First-principles data

[PBEsol ΔSCF on HSE06 geometries] Si3N4 on Si(111), N atom (bonded to 1 H at 1.01 Å and 2 Si at 1.76 to 1.77 Å; 2.4 Å from the defect's centre; 1.2 Å into the amorphous Si3N4 from the interface) at an N vacancy (charge -1; 2.2 Å into the amorphous Si3N4 from the interface) in a stack (remark: atoms' shifts narrowly missed their lab check; one small model of the interface): N 1s BE shift vs. the same atom without the defect = -0.30 eV, initial-state contribution to the N 1s core-level shift relative to the same atom without the defect = -0.11 eV, final-state contribution to the N 1s core-level shift relative to the same atom without the defect = -0.19 eV
[PBEsol ΔSCF on r2SCAN geometries] wurtzite GaN [P63mc], In on Ga's site next to Zn on Ga's site, charge -1, atom: N with 2 Ga at 1.89 Å, 1 Zn at 2.00 Å and 1 In at 2.08 Å, 2.0 Å from the defect (remark: such values missed their lab check): N 1s core-level shift (CLS) referenced to the ideal bulk crystal = -0.98 eV
[PBEsol ΔSCF on HSE06 geometries] SiO2 on Si3N4, N atom (bonded to 3 Si at 1.68 to 1.86 Å; 2.9 Å from the defect's centre; 6.3 Å into the amorphous Si3N4 from the other interface) at an N vacancy (charge -3; 6.2 Å into the amorphous Si3N4 from the interface) in a stack (remark: atoms' shifts narrowly missed their lab check; one small model of the interface; not converged with the cell's size): core-level shift (CLS) of N 1s from its mean binding energy inside the pristine (defect-free) amorphous Si3N4 = -2.14 eV, initial-state term of the N 1s XPS chemical shift, measured from the mean peak position within the amorphous Si3N4 layer of the model without the defect = -1.90 eV, screening contribution to the N 1s binding-energy shift with respect to the average inside the a-Si3N4 without the defect = -0.24 eV
[HSE06 ΔSCF on r2SCAN+rVV10 geometries] bare rutile TiO2(110), N atom (in C6H18HfN3; bonded to 2 C and Hf) of reacted Hf(NMe2)4 (split into C6H18HfN3 (on O and Ti) and C2H6N (on Ti)), coverage 0.87 per nm² (remark: not checked against measurements; other products may be lower): N 1s core-electron binding energy shift (ΔCEBE) relative to N coordinated by 2 C and one Hf in the free TDMAH molecule = 0.85 eV
[HSE06 ΔSCF] Si3N4 on the polar planes of GaN, N atom (bonded to 3 Si at 1.71 to 1.77 Å; 3.6 Å from the defect's centre; 5.3 Å into the amorphous Si3N4 from the interface at the N face (000-1) of GaN) at an N vacancy (charge +1; 3.7 Å into the amorphous Si3N4 from the interface at the Ga face (0001) of GaN) in a stack (remark: atoms' shifts narrowly missed their lab check; one small model of the interface; includes a wider rearrangement of the stack; a lower structure may be missing): N 1s BE shift vs. the same atom without the defect = 0.08 eV
[PBEsol ΔSCF on r2SCAN+rVV10 geometries] clean β-Si3N4(10-10) slab, N atom (in C6H6N; bonded to H and C, and to Si of the surface) of reacted aniline (split into C6H6N (on Si) and H (on N)), coverage 0.76 per nm² (remark: not checked against measurements; other products may be lower): N 1s BE shift (ref. N bonded to 2 H and C in PhNH2 gas) = -0.23 eV
[r2SCAN ΔSCF on HSE06 geometries] SiO2 on the polar planes of GaN, N atom (bonded to 1 Si at 1.83 Å and 3 Ga at 1.93 to 1.96 Å; 3.1 Å from the defect's centre; 0.7 Å into the GaN from the interface at the N face (000-1) of GaN) at an N dangling bond (backed by three Ga) with O in place of the N (charge 0; 1.1 Å into the GaN from the interface at the N face (000-1) of GaN) in a stack (remark: atoms' shifts narrowly missed their lab check; one small model of the interface): N 1s binding energy shift referenced to the average in the interior of defect-free GaN = 0.25 eV
[r2SCAN ΔSCF on r2SCAN+rVV10 geometries] bare (001) surface of C54-TiSi2, N atom (bonded to 2 C and Hf) of intact adsorbed HfCp(NMe2)3, coverage 0.64 per nm² (remark: not checked against measurements; the thin slab distorts; the surface is metastable, as it has a lower form; partly dissociated, with a bond stretched by over 18%; at best metastable, as a reacted form is lower; the hole is probably overscreened in this small cell; a charge-transfer final state, so the main line may lie higher): core-level N 1s binding-energy shift (relative to N bonded to 2 C and Hf in gaseous HfCp(NMe2)3, a mean over 3 such atoms, after adding the adsorbate-free surface's work function) = -1.01 eV, final-state (screening) part of the N 1s shift (relative to N bonded to 2 C and Hf in gaseous HfCp(NMe2)3, a mean over 3 such atoms, after adding the adsorbate-free surface's work function) = -1.68 eV
[HSE06 ΔSCF on r2SCAN+rVV10 geometries] hydroxylated (0001) surface of wurtzite ZnO with 5.6 bridging OH groups per nm², N atom (in C4H12GaN2; bonded to 2 C and Ga, and to Zn of the surface) of the adsorbed product of the step O-H* + Ga(NMe2)3 → O-Ga(NMe2)2* + HNMe2, coverage 0.92 per nm² (remark: not checked against measurements; the slab has an unscreened polarization field; the product may have lower forms): core-level N 1s binding-energy shift (relative to N bonded to 2 C and Ga in gaseous Ga(NMe2)3) = -1.89 eV
[LAK ΔSCF on r2SCAN geometries] a-HfO2 between two TiN(001) contacts, N atom (bonded to 6 Ti at 2.08 to 2.11 Å; 3.0 Å from the defect's centre; 2.1 Å into the electrode from the electrode's other outer plane) at O on N's site (4.2 Å into the electrode from the electrode's outer plane) in a stack (remark: atoms' shifts narrowly missed their lab check; one small model of the interface; the stack has a lower, rebuilt form): N 1s BE shift vs. the same atom without the defect = 0.08 eV
[r2SCAN ΔSCF on HSE06 geometries] Si2N2O on Si(001), N atom (bonded to 3 Si at 1.69 to 1.78 Å; 4.3 Å from the defect's centre; 1.7 Å into the amorphous Si2N2O from the interface) at an N vacancy (charge +1; 0.7 Å into the amorphous Si2N2O from the interface) in a stack (remark: atoms' shifts narrowly missed their lab check; one small model of the interface; atoms move off their sites; not converged with the cell's size): core-level shift (CLS) of N 1s from its mean binding energy inside the pristine (defect-free) amorphous Si2N2O = -0.21 eV
[HSE06 ΔSCF on r2SCAN+rVV10 geometries] α-cristobalite SiO2(101) slab terminated by 2.4 Me3SiO and 2.4 OH groups per nm² of surface, N atom (in a molecule with no bond to the surface; bonded to C and W; one of 2 alike) of intact adsorbed W(NtBu)2(NMe2)2, coverage 0.61 per nm² (remark: not checked against measurements; one of several forms of this termination): core-level N 1s binding-energy shift (relative to N bonded to C and W in gaseous W(NtBu)2(NMe2)2) = -0.75 eV
[PBEsol ΔSCF on r2SCAN geometries] rhombohedral LaAlO3 [R-3c], N on O's site next to Sr on La's site, charge +2, atom: N with 2 O at 1.46 to 1.52 Å, 1 Al at 1.83 Å, 1 La at 2.40 Å and 1 Sr at 2.64 Å, part of the defect (remark: such values missed their lab check): N 1s BE shift referenced to the nitrogen-on-oxygen defect with charge -1 = 6.22 eV
[PBEsol ΔSCF on r2SCAN+rVV10 geometries] OH-terminated m-ZrO2(-111) (4.5 bridging OH nm⁻²), N atom (bonded to 2 C and Si; accepting an H bond from O) of intact adsorbed SiH2(NEt2)2, coverage 0.75 per nm² (remark: not checked against measurements; a bond of the surface opens): ΔE_B(N 1s) vs. N bonded to 2 C and Si in gas-phase SiH2(NEt2)2 = -0.65 eV
[r2SCAN ΔSCF on r2SCAN+rVV10 geometries] F/AlN(0001) at θ = 0.75 F per surface Al, N atom (bonded to 2 C and Hf, and to Al of the surface; one of 2 alike) of intact adsorbed Hf(NMe2)4, coverage 1.00 per nm² (remark: not checked against measurements; the slab has an unscreened polarization field; partly dissociated, with a bond stretched by over 18%; a bond of the surface opens): N 1s core-electron binding energy shift (ΔCEBE) relative to N coordinated by 2 C and one Hf in the free TDMAH molecule = 1.64 eV, initial-state contribution to ΔCEBE(N 1s) w.r.t. N bonded to 2 C and Hf in an isolated Hf(NMe2)4 molecule = 2.72 eV, electronic relaxation contribution to the nitrogen 1s core-electron binding energy shift relative to N bound to 2 C and Hf in gas-phase Hf[N(CH3)2]4 = -1.08 eV
[r2SCAN ΔSCF on HSE06 geometries] epitaxial Al0.25Ga0.75N on GaN(0001) with no misfit strain relaxation, N atom (bonded to 1 Al at 1.89 Å and 3 Ga at 1.95 to 1.96 Å; 3.2 Å from the defect's centre; 1.0 Å into the Al0.25Ga0.75N from the interface at the Ga face (0001) of GaN) at an N vacancy (charge 0; spin moment 1 μB; 1.6 Å into the GaN from the interface at the Ga face (0001) of GaN) in a stack (remark: atoms' shifts narrowly missed their lab check; one small model of the interface; the alloy is an ordered stand-in; the mean of any spin-split line): N 1s BE shift vs. the same atom without the defect = -0.21 eV